Relaxed structures from a DFT study of O at the Σ5 (210)[001] symmetric tilt grain boundary in fcc Ag

They can include metastable forms and reference structures, such as a clean host or a free molecule. Learned potentials proposed many of the starting structures, and made any amorphous part.

A periodic cell (Ag116O), relaxed in r2SCAN with the first 14 atoms held:
117
Lattice="8.2101 0 0 0 9.1792 0 0 0 27.2499" pbc="T T T"
Ag 0.471 8.306 0.432
Ag 5.667 8.309 0.444
Ag 3.072 3.769 0.56
Ag 7.18 5.92 0.774
Ag 1.117 1.717 1.297
Ag 5.042 1.726 1.302
Ag 3.082 6.402 1.29
Ag 5.042 6.316 25.948
Ag 3.082 1.812 25.96
Ag 1.117 6.306 25.952
Ag 7.18 1.331 26.476
Ag 3.072 8.359 26.69
Ag 0.471 3.717 26.818
Ag 5.667 3.719 26.806
Ag 1 4.583 2.228
Ag 5.154 4.58 2.225
Ag 3.079 9.082 2.193
Ag 7.185 0.12 2.445
Ag 7.186 2.806 3.049
Ag 0.971 7.314 3.071
Ag 5.189 7.311 3.078
Ag 3.078 2.724 3.165
Ag 3.081 5.504 4.032
Ag 7.186 5.512 4.004
Ag 1.078 0.901 4.078
Ag 5.084 0.902 4.081
Ag 3.081 8.214 4.949
Ag 1.02 3.664 4.96
Ag 5.143 3.664 4.957
Ag 7.186 8.221 5.031
Ag 7.187 1.819 5.83
Ag 3.081 1.826 5.899
Ag 1.022 6.396 5.877
Ag 5.14 6.395 5.876
Ag 3.08 4.561 6.8
Ag 7.188 4.565 6.804
Ag 1.05 9.144 6.798
Ag 5.113 9.143 6.801
Ag 1.018 2.731 7.701
Ag 5.147 2.728 7.699
Ag 3.081 7.283 7.695
Ag 7.188 7.296 7.764
Ag 3.08 0.913 8.626
Ag 7.19 0.879 8.551
Ag 1.02 5.451 8.657
Ag 5.143 5.452 8.656
Ag 1.079 8.216 9.516
Ag 5.085 8.218 9.517
Ag 7.188 3.641 9.575
Ag 3.083 3.656 9.58
Ag 1.054 1.823 10.417
Ag 5.108 1.818 10.419
Ag 3.082 6.403 10.452
Ag 7.186 6.322 10.555
Ag 7.189 8.936 11.192
Ag 3.078 0.073 11.402
Ag 0.985 4.569 11.443
Ag 5.181 4.569 11.445
O 7.184 2.07 11.534
Ag 3.084 2.751 12.315
Ag 1.149 7.458 12.318
Ag 5.015 7.462 12.315
Ag 0.552 0.947 13.132
Ag 5.62 0.947 13.134
Ag 3.083 5.373 13.07
Ag 7.187 3.501 13.247
Ag 3.085 0.805 14.187
Ag 0.576 5.589 14.183
Ag 5.59 5.591 14.183
Ag 7.189 7.947 14.252
Ag 1.191 2.898 14.944
Ag 4.971 2.897 14.94
Ag 3.08 7.357 14.929
Ag 0.982 0.004 15.816
Ag 5.185 0.005 15.816
Ag 3.084 4.727 15.887
Ag 7.188 4.484 16.066
Ag 7.187 1.799 16.662
Ag 3.083 1.851 16.814
Ag 0.986 6.482 16.799
Ag 5.18 6.485 16.799
Ag 7.187 8.279 17.646
Ag 1.075 3.686 17.728
Ag 5.091 3.686 17.727
Ag 3.084 8.285 17.666
Ag 1.015 0.924 18.592
Ag 5.149 0.924 18.592
Ag 3.083 5.552 18.633
Ag 7.186 5.541 18.673
Ag 7.186 2.758 19.475
Ag 1.021 7.374 19.537
Ag 5.143 7.374 19.542
Ag 3.082 2.753 19.553
Ag 3.081 0.017 20.444
Ag 7.187 0.019 20.452
Ag 1.039 4.603 20.452
Ag 5.123 4.599 20.452
Ag 3.081 6.454 21.347
Ag 1.021 1.843 21.368
Ag 5.138 1.843 21.369
Ag 7.184 6.445 21.41
Ag 7.185 3.659 22.219
Ag 3.079 3.656 22.297
Ag 1.018 8.281 22.288
Ag 5.141 8.283 22.291
Ag 3.078 0.937 23.215
Ag 7.184 0.945 23.248
Ag 1.075 5.518 23.169
Ag 5.083 5.52 23.168
Ag 3.076 7.332 24.085
Ag 0.972 2.744 24.173
Ag 5.184 2.741 24.169
Ag 7.184 7.413 24.202
Ag 7.183 4.725 24.806
Ag 1.001 0.005 25.023
Ag 5.152 0.003 25.025
Ag 3.079 4.501 25.055

A periodic cell (Ag116O), relaxed in r2SCAN with the first 14 atoms held:
117
Lattice="8.2101 0 0 0 9.1792 0 0 0 27.2499" pbc="T T T"
Ag 0.471 8.306 0.432
Ag 5.667 8.309 0.444
Ag 3.072 3.769 0.56
Ag 7.18 5.92 0.774
Ag 1.117 1.717 1.297
Ag 5.042 1.726 1.302
Ag 3.082 6.402 1.29
Ag 5.042 6.316 25.948
Ag 3.082 1.812 25.96
Ag 1.117 6.306 25.952
Ag 7.18 1.331 26.476
Ag 3.072 8.359 26.69
Ag 0.471 3.717 26.818
Ag 5.667 3.719 26.806
Ag 0.998 4.588 2.227
Ag 5.156 4.58 2.225
Ag 3.082 9.083 2.2
Ag 7.182 0.129 2.436
Ag 7.186 2.811 3.052
Ag 0.974 7.318 3.073
Ag 5.185 7.315 3.076
Ag 3.078 2.728 3.164
Ag 3.081 5.505 4.03
Ag 7.185 5.521 4.006
Ag 1.076 0.906 4.079
Ag 5.084 0.907 4.079
Ag 1.013 3.669 4.958
Ag 5.148 3.672 4.959
Ag 3.079 8.223 4.967
Ag 7.187 8.228 5.012
Ag 7.185 1.825 5.839
Ag 3.08 1.835 5.891
Ag 1.034 6.404 5.876
Ag 5.125 6.405 5.877
Ag 3.081 4.574 6.801
Ag 7.184 4.573 6.803
Ag 1.022 9.153 6.802
Ag 5.138 9.152 6.8
Ag 1.023 2.739 7.699
Ag 5.138 2.74 7.7
Ag 3.08 7.31 7.747
Ag 7.185 7.291 7.713
Ag 3.083 0.888 8.573
Ag 7.183 0.923 8.605
Ag 1.041 5.465 8.658
Ag 5.119 5.464 8.658
Ag 0.981 8.229 9.52
Ag 5.179 8.227 9.519
Ag 3.081 3.652 9.566
Ag 7.185 3.672 9.583
Ag 0.993 1.83 10.414
Ag 5.162 1.837 10.415
Ag 7.186 6.413 10.46
Ag 3.079 6.336 10.554
Ag 3.082 8.948 11.204
Ag 7.179 0.087 11.391
Ag 1.077 4.581 11.448
Ag 5.086 4.585 11.445
O 3.074 2.097 11.509
Ag 7.186 2.761 12.315
Ag 0.9 7.48 12.322
Ag 5.257 7.472 12.32
Ag 1.513 0.967 13.131
Ag 4.655 0.964 13.13
Ag 7.187 5.378 13.079
Ag 3.081 3.507 13.248
Ag 7.189 0.81 14.181
Ag 1.49 5.607 14.18
Ag 4.675 5.605 14.182
Ag 3.081 7.967 14.247
Ag 0.859 2.913 14.937
Ag 5.302 2.913 14.94
Ag 7.187 7.366 14.929
Ag 1.081 0.015 15.815
Ag 5.084 0.015 15.814
Ag 7.187 4.74 15.901
Ag 3.083 4.486 16.056
Ag 3.081 1.806 16.662
Ag 7.187 1.857 16.809
Ag 1.07 6.493 16.798
Ag 5.094 6.492 16.799
Ag 3.081 8.284 17.65
Ag 0.989 3.692 17.726
Ag 5.176 3.693 17.727
Ag 7.188 8.295 17.661
Ag 1.048 0.931 18.592
Ag 5.114 0.93 18.59
Ag 3.08 5.547 18.652
Ag 7.187 5.558 18.655
Ag 3.079 2.766 19.491
Ag 7.188 2.755 19.538
Ag 1.022 7.379 19.54
Ag 5.141 7.38 19.538
Ag 7.185 0.023 20.44
Ag 3.081 0.022 20.454
Ag 1.032 4.604 20.452
Ag 5.128 4.606 20.452
Ag 1.034 1.849 21.369
Ag 5.125 1.848 21.369
Ag 7.184 6.449 21.407
Ag 3.079 6.459 21.35
Ag 7.186 3.666 22.238
Ag 3.078 3.658 22.281
Ag 1.011 8.285 22.288
Ag 5.147 8.286 22.289
Ag 3.079 0.937 23.219
Ag 7.183 0.951 23.242
Ag 1.072 5.521 23.169
Ag 5.085 5.522 23.169
Ag 3.076 7.334 24.084
Ag 0.971 2.745 24.175
Ag 5.186 2.744 24.17
Ag 7.185 7.417 24.201
Ag 7.18 4.733 24.816
Ag 0.998 0.007 25.022
Ag 5.156 0.003 25.025
Ag 3.082 4.501 25.049

A periodic cell (Ag116O), relaxed in r2SCAN with the first 14 atoms held:
117
Lattice="8.2101 0 0 0 9.1792 0 0 0 27.2499" pbc="T T T"
Ag 0.471 8.306 0.432
Ag 5.667 8.309 0.444
Ag 3.072 3.769 0.56
Ag 7.18 5.92 0.774
Ag 1.117 1.717 1.297
Ag 5.042 1.726 1.302
Ag 3.082 6.402 1.29
Ag 5.042 6.316 25.948
Ag 3.082 1.812 25.96
Ag 1.117 6.306 25.952
Ag 7.18 1.331 26.476
Ag 3.072 8.359 26.69
Ag 0.471 3.717 26.818
Ag 5.667 3.719 26.806
Ag 0.993 4.588 2.225
Ag 5.15 4.586 2.219
Ag 3.074 9.091 2.201
Ag 7.175 0.131 2.445
Ag 7.179 2.813 3.068
Ag 0.964 7.332 3.066
Ag 5.174 7.332 3.077
Ag 3.065 2.732 3.169
Ag 3.065 5.523 4.016
Ag 7.17 5.538 3.986
Ag 1.056 0.916 4.09
Ag 5.072 0.92 4.095
Ag 5.122 3.685 4.945
Ag 1 3.683 4.961
Ag 3.062 8.243 4.967
Ag 7.161 8.246 5.034
Ag 1.004 6.439 5.845
Ag 3.052 1.846 5.913
Ag 7.167 1.836 5.863
Ag 5.109 6.433 5.865
Ag 3.058 4.611 6.765
Ag 7.151 4.608 6.763
Ag 1.004 9.173 6.823
Ag 5.1 9.173 6.836
Ag 0.983 2.769 7.715
Ag 5.113 2.767 7.678
Ag 3.052 7.351 7.736
Ag 7.144 7.341 7.768
Ag 3.038 0.927 8.639
Ag 7.157 0.924 8.633
Ag 0.987 5.532 8.569
Ag 5.09 5.539 8.642
Ag 3.075 3.673 9.491
Ag 7.106 3.699 9.519
Ag 0.979 8.252 9.586
Ag 5.104 8.263 9.613
Ag 5.124 1.882 10.423
Ag 0.958 1.818 10.495
Ag 7.17 6.398 10.524
Ag 2.953 6.467 10.489
Ag 1.003 4.498 11.17
Ag 2.999 0.077 11.345
Ag 7.225 0.038 11.372
Ag 5.035 4.659 11.388
Ag 3.066 2.805 12.276
Ag 7.076 2.94 12.359
Ag 4.8 7.376 12.384
O 7.115 7.264 12.692
Ag 1.175 7.892 12.929
Ag 5.163 0.872 13.006
Ag 2.704 5.4 13.138
Ag 8.086 5.32 13.474
Ag 2.668 0.818 14.111
Ag 7.738 0.901 14.08
Ag 5.313 5.346 14.147
Ag 1.144 3.137 14.58
Ag 5.199 2.742 14.944
Ag 3.222 7.376 14.955
Ag 7.153 7.441 15.026
Ag 5.163 0.067 15.812
Ag 3.16 4.593 15.849
Ag 7.236 4.523 15.976
Ag 1.077 9.037 16.064
Ag 3.074 1.837 16.722
Ag 7.281 1.794 16.746
Ag 1.073 6.333 16.701
Ag 5.185 6.414 16.814
Ag 1.097 3.623 17.657
Ag 5.157 3.621 17.697
Ag 3.163 8.23 17.727
Ag 7.184 8.231 17.736
Ag 5.159 0.905 18.612
Ag 3.108 5.482 18.6
Ag 7.234 5.481 18.649
Ag 1.074 0.904 18.675
Ag 3.114 2.722 19.529
Ag 7.221 2.72 19.498
Ag 1.058 7.324 19.514
Ag 5.168 7.315 19.57
Ag 1.071 4.558 20.431
Ag 5.15 4.56 20.43
Ag 3.117 9.166 20.479
Ag 7.206 9.168 20.467
Ag 3.095 6.413 21.335
Ag 1.052 1.825 21.403
Ag 5.158 1.822 21.39
Ag 7.217 6.41 21.396
Ag 7.204 3.638 22.221
Ag 3.103 3.632 22.293
Ag 1.036 8.254 22.283
Ag 5.163 8.254 22.299
Ag 3.095 0.916 23.231
Ag 1.09 5.489 23.163
Ag 5.099 5.497 23.156
Ag 7.197 0.93 23.252
Ag 3.085 7.315 24.079
Ag 0.982 2.733 24.187
Ag 5.2 2.728 24.183
Ag 7.198 7.396 24.19
Ag 7.188 4.714 24.804
Ag 1.005 9.176 25.023
Ag 5.163 9.167 25.028
Ag 3.091 4.495 25.052

A periodic cell (Ag116O), relaxed in r2SCAN with the first 14 atoms held:
117
Lattice="8.2101 0 0 0 9.1792 0 0 0 27.2499" pbc="T T T"
Ag 0.471 8.306 0.432
Ag 5.667 8.309 0.444
Ag 3.072 3.769 0.56
Ag 7.18 5.92 0.774
Ag 1.117 1.717 1.297
Ag 5.042 1.726 1.302
Ag 3.082 6.402 1.29
Ag 5.042 6.316 25.948
Ag 3.082 1.812 25.96
Ag 1.117 6.306 25.952
Ag 7.18 1.331 26.476
Ag 3.072 8.359 26.69
Ag 0.471 3.717 26.818
Ag 5.667 3.719 26.806
Ag 1.001 4.58 2.23
Ag 5.155 4.575 2.222
Ag 3.082 9.088 2.199
Ag 7.182 0.135 2.436
Ag 7.188 2.807 3.073
Ag 0.972 7.324 3.058
Ag 5.189 7.321 3.064
Ag 3.076 2.722 3.175
Ag 3.08 5.51 4.014
Ag 7.185 5.525 3.988
Ag 1.074 0.905 4.093
Ag 5.09 0.914 4.097
Ag 1.017 3.665 4.973
Ag 5.146 3.668 4.956
Ag 3.085 8.235 4.954
Ag 7.183 8.242 5.014
Ag 1.029 6.424 5.835
Ag 5.132 6.422 5.844
Ag 3.072 1.824 5.929
Ag 7.193 1.819 5.875
Ag 3.094 4.579 6.767
Ag 7.175 4.583 6.773
Ag 1.035 9.158 6.833
Ag 5.126 9.158 6.833
Ag 1.021 2.734 7.744
Ag 5.142 2.719 7.693
Ag 3.078 7.331 7.703
Ag 7.189 7.327 7.719
Ag 1.034 5.488 8.547
Ag 5.129 5.522 8.604
Ag 3.069 0.882 8.678
Ag 7.197 0.884 8.663
Ag 3.127 3.649 9.5
Ag 7.14 3.657 9.508
Ag 1.029 8.246 9.583
Ag 5.134 8.266 9.596
Ag 3.108 6.431 10.415
Ag 7.151 6.42 10.424
Ag 5.138 1.84 10.451
Ag 1.024 1.761 10.551
Ag 1.033 4.379 11.19
Ag 5.123 4.684 11.394
Ag 3.032 0.003 11.453
O 1.02 6.708 11.52
Ag 7.238 9.178 11.451
Ag 3.197 2.887 12.308
Ag 7.065 2.904 12.315
Ag 5.13 7.361 12.321
Ag 5.14 0.805 13.069
Ag 2.614 5.562 13.127
Ag 7.681 5.567 13.137
Ag 1.036 8.108 13.262
Ag 2.636 1.024 14.188
Ag 7.651 1.027 14.176
Ag 1.035 3.384 14.239
Ag 5.145 5.416 14.189
Ag 5.133 2.787 14.922
Ag 7.026 7.514 14.947
Ag 3.247 7.506 14.954
Ag 3.034 4.612 15.806
Ag 7.243 4.611 15.812
Ag 5.135 0.159 15.898
Ag 1.034 9.095 16.067
Ag 1.029 6.411 16.665
Ag 3.045 1.908 16.802
Ag 7.231 1.907 16.792
Ag 5.141 6.464 16.818
Ag 1.031 3.697 17.632
Ag 5.138 3.71 17.649
Ag 3.126 8.296 17.745
Ag 7.149 8.301 17.739
Ag 3.065 5.528 18.569
Ag 7.207 5.53 18.587
Ag 1.033 0.966 18.677
Ag 5.135 0.976 18.657
Ag 3.084 2.791 19.535
Ag 7.189 2.788 19.52
Ag 1.023 7.371 19.496
Ag 5.146 7.364 19.558
Ag 1.036 4.607 20.421
Ag 5.129 4.61 20.409
Ag 3.085 0.034 20.486
Ag 7.185 0.036 20.483
Ag 3.074 6.448 21.317
Ag 1.028 1.868 21.404
Ag 5.133 1.867 21.401
Ag 7.194 6.444 21.372
Ag 7.183 3.679 22.232
Ag 3.085 3.671 22.291
Ag 1.017 8.281 22.277
Ag 5.145 8.285 22.294
Ag 3.081 0.945 23.232
Ag 1.073 5.517 23.156
Ag 5.089 5.525 23.15
Ag 7.185 0.959 23.264
Ag 3.077 7.33 24.073
Ag 5.187 2.749 24.184
Ag 0.972 2.753 24.188
Ag 7.187 7.415 24.178
Ag 7.18 4.737 24.814
Ag 1.002 0.004 25.02
Ag 5.154 0.001 25.027
Ag 3.083 4.504 25.052

A periodic cell (Ag116O), relaxed in r2SCAN with the first 14 atoms held:
117
Lattice="8.2101 0 0 0 9.1792 0 0 0 27.2499" pbc="T T T"
Ag 0.471 8.306 0.432
Ag 5.667 8.309 0.444
Ag 3.072 3.769 0.56
Ag 7.18 5.92 0.774
Ag 1.117 1.717 1.297
Ag 5.042 1.726 1.302
Ag 3.082 6.402 1.29
Ag 5.042 6.316 25.948
Ag 3.082 1.812 25.96
Ag 1.117 6.306 25.952
Ag 7.18 1.331 26.476
Ag 3.072 8.359 26.69
Ag 0.471 3.717 26.818
Ag 5.667 3.719 26.806
Ag 0.998 4.58 2.232
Ag 5.155 4.578 2.223
Ag 3.08 9.083 2.203
Ag 7.181 0.124 2.446
Ag 7.187 2.805 3.068
Ag 0.973 7.319 3.071
Ag 5.184 7.318 3.073
Ag 3.074 2.721 3.172
Ag 3.076 5.505 4.021
Ag 7.181 5.522 3.993
Ag 1.072 0.899 4.093
Ag 5.082 0.903 4.095
Ag 1.014 3.66 4.972
Ag 5.141 3.664 4.951
Ag 3.079 8.219 4.97
Ag 7.178 8.225 5.032
Ag 3.069 1.821 5.914
Ag 7.186 1.812 5.859
Ag 1.024 6.41 5.856
Ag 5.128 6.409 5.868
Ag 3.083 4.575 6.773
Ag 7.172 4.578 6.776
Ag 1.027 9.14 6.828
Ag 5.121 9.144 6.83
Ag 1.012 2.729 7.736
Ag 5.136 2.731 7.686
Ag 3.072 7.31 7.745
Ag 7.179 7.305 7.765
Ag 3.069 0.883 8.638
Ag 7.18 0.884 8.627
Ag 1.021 5.492 8.58
Ag 5.123 5.507 8.644
Ag 3.115 3.648 9.509
Ag 7.134 3.655 9.524
Ag 1.016 8.2 9.612
Ag 5.127 8.209 9.582
Ag 5.128 1.831 10.425
Ag 1.013 1.751 10.456
Ag 3.002 6.399 10.554
Ag 7.242 6.393 10.585
Ag 1.026 4.438 11.175
Ag 5.112 4.673 11.402
Ag 3.058 9.147 11.355
Ag 7.189 9.14 11.359
Ag 3.236 2.869 12.315
Ag 6.986 2.896 12.35
Ag 5.103 7.351 12.315
O 1 2.125 12.771
Ag 1.029 7.785 12.798
Ag 5.124 0.789 13.045
Ag 2.534 5.423 13.217
Ag 7.791 5.418 13.252
Ag 2.562 0.813 14.05
Ag 7.691 0.812 14.051
Ag 5.158 5.402 14.165
Ag 1.034 3.228 14.765
Ag 5.147 2.772 14.898
Ag 3.181 7.448 14.919
Ag 7.099 7.449 14.929
Ag 5.14 0.104 15.809
Ag 3.12 4.64 15.895
Ag 7.164 4.638 15.919
Ag 1.032 9.055 16.071
Ag 3.036 1.861 16.693
Ag 7.244 1.858 16.701
Ag 1.034 6.37 16.693
Ag 5.14 6.471 16.816
Ag 1.038 3.663 17.643
Ag 5.135 3.653 17.675
Ag 3.132 8.273 17.721
Ag 7.144 8.275 17.721
Ag 5.133 0.939 18.601
Ag 3.076 5.521 18.612
Ag 7.197 5.523 18.635
Ag 1.036 0.943 18.665
Ag 3.086 2.755 19.506
Ag 7.188 2.752 19.494
Ag 1.025 7.356 19.497
Ag 5.144 7.356 19.564
Ag 1.037 4.583 20.416
Ag 5.129 4.589 20.42
Ag 3.09 0.016 20.473
Ag 7.184 0.018 20.468
Ag 3.074 6.439 21.333
Ag 1.03 1.849 21.394
Ag 5.135 1.844 21.379
Ag 7.195 6.434 21.394
Ag 7.183 3.659 22.219
Ag 3.085 3.653 22.28
Ag 1.018 8.268 22.277
Ag 5.146 8.273 22.298
Ag 3.08 0.932 23.226
Ag 1.073 5.504 23.154
Ag 5.085 5.51 23.154
Ag 7.185 0.945 23.253
Ag 3.076 7.322 24.079
Ag 0.972 2.744 24.178
Ag 5.186 2.742 24.173
Ag 7.186 7.409 24.195
Ag 7.181 4.726 24.807
Ag 5.155 -0.001 25.028
Ag 1.001 9.176 25.019
Ag 3.083 4.5 25.05

A periodic cell (Ag115O), relaxed in r2SCAN with the first 14 atoms held:
116
Lattice="8.2101 0 0 0 9.1792 0 0 0 27.2499" pbc="T T T"
Ag 0.471 8.306 0.432
Ag 5.667 8.309 0.444
Ag 3.072 3.769 0.56
Ag 7.18 5.92 0.774
Ag 1.117 1.717 1.297
Ag 5.042 1.726 1.302
Ag 3.082 6.402 1.29
Ag 5.042 6.316 25.948
Ag 3.082 1.812 25.96
Ag 1.117 6.306 25.952
Ag 7.18 1.331 26.476
Ag 3.072 8.359 26.69
Ag 0.471 3.717 26.818
Ag 5.667 3.719 26.806
Ag 0.994 4.586 2.247
Ag 5.158 4.582 2.246
Ag 3.079 9.095 2.205
Ag 7.183 0.168 2.418
Ag 7.185 2.826 3.114
Ag 0.97 7.339 3.068
Ag 5.189 7.335 3.073
Ag 3.078 2.746 3.193
Ag 3.079 5.53 4.035
Ag 7.185 5.546 4.032
Ag 1.067 0.944 4.105
Ag 5.092 0.945 4.108
Ag 1.005 3.694 5.015
Ag 5.156 3.695 5.015
Ag 3.081 8.27 4.965
Ag 7.185 8.301 4.982
Ag 7.185 1.869 5.942
Ag 1.044 6.459 5.869
Ag 5.116 6.458 5.868
Ag 3.079 1.87 5.954
Ag 3.078 4.587 6.795
Ag 1.056 0.047 6.852
Ag 5.104 0.046 6.857
Ag 7.185 4.646 6.866
Ag 7.186 7.434 7.607
Ag 3.081 7.404 7.749
Ag 1.027 2.775 7.823
Ag 5.134 2.773 7.824
Ag 1.166 5.529 8.621
Ag 4.994 5.532 8.622
Ag 7.186 0.915 8.708
Ag 3.079 1.025 8.73
Ag 7.186 3.682 9.579
Ag 1.102 8.291 9.616
Ag 5.06 8.292 9.623
Ag 3.08 3.681 9.771
Ag 7.188 6.414 10.068
Ag 0.986 1.93 10.694
Ag 5.171 1.931 10.699
Ag 3.077 6.573 10.831
Ag 0.983 4.756 11.346
Ag 5.179 4.764 11.347
Ag 3.076 0.207 11.376
Ag 7.189 8.832 11.351
O 7.18 1.801 11.833
Ag 7.186 6.343 12.68
Ag 3.082 3.416 12.759
Ag 1.192 8.093 12.98
Ag 4.963 8.091 12.971
Ag 7.18 3.623 13.075
Ag 7.176 0.816 13.946
Ag 3.083 0.862 14.019
Ag 1.208 5.401 14.04
Ag 4.954 5.404 14.041
Ag 1.056 2.679 14.813
Ag 5.1 2.678 14.81
Ag 3.079 7.31 14.956
Ag 7.184 7.394 15.1
Ag 7.186 4.568 15.752
Ag 5.124 9.15 15.813
Ag 1.036 9.151 15.812
Ag 3.08 4.478 15.851
Ag 3.079 1.779 16.742
Ag 7.184 1.795 16.664
Ag 1.044 6.384 16.773
Ag 5.114 6.383 16.773
Ag 1.002 3.615 17.63
Ag 5.156 3.617 17.628
Ag 3.081 8.234 17.705
Ag 7.183 8.257 17.743
Ag 1.025 0.89 18.593
Ag 5.132 0.889 18.594
Ag 3.078 5.457 18.581
Ag 7.184 5.472 18.56
Ag 3.08 2.717 19.488
Ag 7.184 2.706 19.47
Ag 1.025 7.314 19.527
Ag 5.134 7.313 19.531
Ag 1.024 4.553 20.395
Ag 5.133 4.551 20.397
Ag 3.079 9.163 20.456
Ag 7.185 9.169 20.464
Ag 3.079 6.402 21.316
Ag 1.031 1.816 21.366
Ag 5.125 1.817 21.367
Ag 7.184 6.398 21.362
Ag 7.183 3.631 22.203
Ag 3.077 3.629 22.26
Ag 1.016 8.246 22.277
Ag 5.14 8.248 22.28
Ag 1.073 5.487 23.143
Ag 5.083 5.487 23.145
Ag 3.078 0.913 23.221
Ag 7.183 0.928 23.241
Ag 3.076 7.306 24.072
Ag 0.973 2.729 24.171
Ag 5.181 2.725 24.166
Ag 7.183 7.387 24.171
Ag 7.182 4.709 24.796
Ag 3.078 4.492 25.039
Ag 0.995 9.165 25.015
Ag 5.157 9.162 25.018

A periodic cell (Ag116), relaxed in r2SCAN with the first 14 atoms held:
116
Lattice="8.2101 0 0 0 9.1792 0 0 0 27.2499" pbc="T T T"
Ag 0.471 8.306 0.432
Ag 5.667 8.309 0.444
Ag 3.072 3.769 0.56
Ag 7.18 5.92 0.774
Ag 1.117 1.717 1.297
Ag 5.042 1.726 1.302
Ag 3.082 6.402 1.29
Ag 5.042 6.316 25.948
Ag 3.082 1.812 25.96
Ag 1.117 6.306 25.952
Ag 7.18 1.331 26.476
Ag 3.072 8.359 26.69
Ag 0.471 3.717 26.818
Ag 5.667 3.719 26.806
Ag 0.998 4.597 2.23
Ag 5.155 4.59 2.228
Ag 3.079 9.106 2.193
Ag 7.182 0.178 2.411
Ag 7.185 2.841 3.106
Ag 0.977 7.357 3.055
Ag 5.18 7.354 3.06
Ag 3.076 2.749 3.179
Ag 3.078 5.543 4.02
Ag 7.182 5.582 3.974
Ag 1.056 0.962 4.097
Ag 5.101 0.963 4.098
Ag 3.078 8.292 4.938
Ag 1.021 3.708 4.979
Ag 5.135 3.711 4.98
Ag 7.183 8.313 4.971
Ag 3.079 1.87 5.938
Ag 1.061 6.492 5.856
Ag 5.095 6.493 5.857
Ag 7.181 1.912 5.959
Ag 7.182 4.718 6.689
Ag 1.043 0.08 6.82
Ag 5.112 0.079 6.822
Ag 3.079 4.624 6.774
Ag 7.182 7.44 7.589
Ag 3.077 7.453 7.742
Ag 1.116 2.782 7.794
Ag 5.038 2.779 7.801
Ag 1.222 5.54 8.643
Ag 4.932 5.542 8.647
Ag 7.183 0.986 8.713
Ag 3.074 0.971 8.807
Ag 7.183 3.776 9.211
Ag 0.983 8.294 9.501
Ag 5.173 8.296 9.505
Ag 3.077 3.695 9.816
Ag 7.183 6.346 10.038
Ag 3.076 8.514 11.217
Ag 1.613 1.632 11.328
Ag 4.538 1.633 11.318
Ag 7.18 2.179 11.299
Ag 0.805 4.445 11.345
Ag 5.356 4.444 11.345
Ag 7.189 8.739 11.371
Ag 3.083 6.003 12.039
Ag 7.187 6.259 12.652
Ag 3.079 3.448 12.991
Ag 1.07 8.114 13.103
Ag 5.089 8.111 13.094
Ag 7.188 3.635 13.472
Ag 3.084 0.785 13.858
Ag 7.185 0.826 13.92
Ag 1.158 5.381 14.118
Ag 5.006 5.38 14.116
Ag 1.104 2.604 14.906
Ag 5.058 2.604 14.902
Ag 3.081 7.277 14.949
Ag 7.186 7.342 15.104
Ag 5.111 9.112 15.848
Ag 3.082 4.47 15.917
Ag 1.05 9.111 15.851
Ag 7.187 4.586 15.994
Ag 7.185 1.772 16.7
Ag 3.081 1.733 16.764
Ag 1.054 6.378 16.836
Ag 5.106 6.378 16.835
Ag 1.027 3.593 17.698
Ag 5.134 3.593 17.697
Ag 3.082 8.206 17.735
Ag 7.186 8.236 17.759
Ag 1.025 0.868 18.618
Ag 5.135 0.868 18.617
Ag 3.08 5.449 18.636
Ag 7.184 5.476 18.671
Ag 3.081 2.693 19.525
Ag 7.186 2.693 19.501
Ag 1.023 7.309 19.574
Ag 5.138 7.309 19.575
Ag 1.033 4.54 20.441
Ag 5.126 4.54 20.441
Ag 3.08 9.152 20.477
Ag 7.185 9.158 20.484
Ag 1.028 1.804 21.39
Ag 5.131 1.804 21.391
Ag 3.08 6.4 21.352
Ag 7.185 6.397 21.42
Ag 7.186 3.625 22.225
Ag 3.079 3.618 22.287
Ag 1.015 8.246 22.305
Ag 5.143 8.247 22.308
Ag 3.079 0.908 23.231
Ag 1.077 5.481 23.167
Ag 5.081 5.482 23.167
Ag 7.184 0.924 23.261
Ag 3.077 7.307 24.086
Ag 0.971 2.725 24.185
Ag 5.186 2.723 24.18
Ag 7.186 7.392 24.203
Ag 7.182 4.71 24.806
Ag 0.999 9.171 25.027
Ag 5.156 9.167 25.031
Ag 3.081 4.49 25.053
